DFT results

InP(110) (bare), band of the antisymmetric Hf-Cl stretch of Cl bonded to Hf and In (one mode per cell) at the reacting site after the step HfCl4 → HfCl3* + Cl*, 1.5 nm² supercell
functional: rev-vdW-DF2
remark: not checked against measurements; the product may have lower forms
infrared intensity (per cell, field normal to the surface): 0.9 km/mol

clean silicon (100) surface with p(2×2) dimer buckling, band of the antisymmetric Si-C stretch of CH3 bonded to Si (mixed with the rock of CH3 bonded to Si; the higher in wavenumber of 2 such; one mode per cell) at the reacting site after the step SiMe3Cl → SiMe3* + Cl*, 1.2 nm² supercell
functional: r2SCAN+rVV10
remark: not checked against measurements; the product may have lower forms
infrared intensity (per cell, field normal to the surface): 0.0 km/mol

bare (111)-oriented Ir, band of the bend of IrH bonded to 9 Ir (2 modes per cell) at the reacting site after the step OH* → O* + H* (earlier: OH is adsorbed alone), 1.0 nm² supercell
functional: PBEsol
remark: not checked against measurements; the product may have lower forms
infrared intensity (per cell, field normal to the surface): 0.0 km/mol

amorphous InGaZnO4 with 6.9 OH/nm², band of the bend of OH bonded to two Zn (the lower in wavenumber of 2 such; one mode per cell) at the reacting site after the step O-H* + HfCl4 → O-HfCl3* + HCl, 1.2 nm² supercell
functional: PBEsol
remark: not checked against measurements; one small patch, and a learned potential made the glass; the product may have lower forms
infrared intensity (per cell, field normal to the surface): 0.0 km/mol